DFT (r2SCAN) run on BiSb5Sc8 (I-4, tetragonal), Mössbauer signal from 121Sb nuclei finished: average Mössbauer isomer shift (IS) referenced to InSb = 1.61 mm/s
DFT (r2SCAN) run on MnPd5Zn6 (Immm, orthorhombic) finished: Vzz(Mn) = 4.57 ×10²¹ V/m², electric field gradient asymmetry η at the manganese nucleus = 0.37, modulus of the manganese nuclear quadrupole coupling e²Qq/h = 36.5 MHz, Mn NQR frequency ν_NQR (highest line) = 10.7 MHz